Computed values

vdW-DF run on B4 MgO, ε_biax = +1.5% in the (11-20) plane finished: strain-induced change in total energy = 3.030 meV atom⁻¹, mean in-plane stress (negative in compression) = 2.587 GPa
PBEsol run on BiInBr₆, two-dimensional (2D) nanosheet, +1.2% equibiaxial in-plane strain finished: conduction band minimum below the vacuum level = 4.2 eV
PBE run on monoclinic ordered MgS₀.₅Te₀.₅ (space group Cm, no. 8) (remark: doubtful) finished: orientationally averaged effective hole mass (harmonic average) = 0.693 m_0
r2SCAN run on LiBiSe3 (space group R-3c), on the lattice of LiNbSe3 finished: mean NN distance = 2.357 Å, average Bi-site bond length (6 nearest neighbors) = 2.657 Å